Calculated properties

NbMgSr<sub>2</sub>O<sub>6</sub> [No. 12] was studied in DFT (r2SCAN), where its density of states within about 0.2 eV of the Fermi level equals 0.605 states/eV per atom.

Within DFT (r2SCAN), Al<sub>2</sub>B<sub>3</sub>As<sub>3</sub>Sb<sub>2</sub> [No. 44] (+2% uniaxial strain along [010]) is found to have a density of states within about 0.2 eV of the Fermi level of 0.070 states/eV per atom, an energy relative to the unstrained cell of 3.718 meV/atom and a uniaxial stress, positive in tension of 2.895 GPa.

AuMo<sub>4</sub>GeC<sub>2</sub> [No. 187] (-2.4% uniaxial strain along [11-20], other dimensions held) was studied in MS0, where its density of states within about 0.2 eV of the Fermi level equals 0.536 states/eV per atom.

Ag<sub>5</sub>Pd<sub>4</sub> [No. 12] (+1.5% biaxial strain in the (001) plane, other dimensions held) was studied in DFT (PBEsol), where its density of states within about 0.2 eV of the Fermi level equals 0.371 states/eV per atom, its energy relative to the unstrained cell equals 7.028 meV/atom and its mean in-plane stress, positive in tension equals 4.621 GPa.

Mo<sub>3</sub>CAs [No. 63] (+1.5% biaxial strain in the (001) plane) was studied in rev-vdW-DF2, where its density of states within about 0.2 eV of the Fermi level equals 0.794 states/eV per atom.

Within hybrid DFT (HSE06), Cu<sub>5</sub>NiMn [No. 8] (remark: not the ground state) is found to have a density of states within about 0.2 eV of the Fermi level of 0.315 states/eV per atom, a spin polarisation near the Fermi level of -21.85 % and a largest spin moment on one atom of 4.135 μB.

W4Ir3RhCo2 [C2] was studied in DFT-LDA (remark: doubtful), where its density of states within about 0.2 eV of the Fermi level equals 0.904 states/eV per atom.

Within HISS, Al<sub>3</sub>Pd<sub>4</sub>La<sub>2</sub>Si [No. 115] (remark: doubtful) is found to have a density of states within about 0.2 eV of the Fermi level of 0.447 states/eV per atom.

Within rev-vdW-DF2, Cu2SnGeO6 [Pmm2] (-1.5% biaxial strain in the (001) plane) is found to have a density of states within about 0.2 eV of the Fermi level of 0.480 states/eV per atom, an energy relative to the unstrained cell of 3.590 meV/atom and a mean in-plane stress, positive in tension of -2.823 GPa.

Within GAM, AgLi<sub>2</sub>Cl [No. 63] is found to have a density of states within about 0.2 eV of the Fermi level of 0.145 states/eV per atom.

AlCu<sub>3</sub>Ir<sub>4</sub> [No. 139] was studied in LDA (VWN), where its density of states within about 0.2 eV of the Fermi level equals 1.347 states/eV per atom.

CoReSi [No. 189] was studied in WC, where its density of states within about 0.2 eV of the Fermi level equals 0.854 states/eV per atom.